First-principles data

According to rev-vdW-DF2, the band of the bend of OH bonded to Si (mixed with the Si-O stretch of OH bonded to Si; motion of the slab's own bonds; the higher in wavenumber of 2 such; 4 modes per cell) at the reacting site before the step O-SiMe3* + AlCl3 → O-AlCl2* + SiMe3Cl (earlier: SiMe3(NMe2) binds at O-H and loses NMe2 as HNMe2) on low-cristobalite SiO2(101) (single-silanol coverage: 4.9 nm⁻²) (simulation cell of 1.6 nm²) (remark: not checked against measurements) has an out-of-plane IR intensity per cell of 31 km/mol.